With r2SCAN+rVV10 with HSE06 band edges, we obtain for fcc Pt(100)/rhombohedral NaInS2(10-14) (remark: this method failed a lab check: a barrier's change between two metals on one substrate) an n-type SBH of 0.480 eV and a p-type SBH of 2.32 eV.
Calculations on hcp Os(0001)/rhombohedral B6P(10-11) with r2SCAN+rVV10 with HSE06 band edges (remark: this method failed a lab check: a barrier's change between two metals on one substrate) yield an n-type SBH of 1.63 eV and a p-type SBH of 1.57 eV.